crystal; case; functional; remark; frozen-atom removal energy (to take neutral HfF far away with every atom frozen) [eV]
hydroxylated monoclinic HfO2(001), with 7.6 bridging OH per nm², then modified (added HF: 5.7 per nm²); recoil ejection of HfF from the surface, kick along the outward normal to the group HfF as a whole, which has 5 Hf-O and 1 Hf-F bonds to the surface and whose Hf lies 1.93 Å below the highest atom, 1.06 nm² cell at 0 K; r2SCAN+rVV10 on r2SCAN geometries; not checked against measurements; 21.31